- Hg3SSe2 (space group Cc): r2SCAN+rVV10 shear modulus 13 GPa, Young's modulus 35 GPa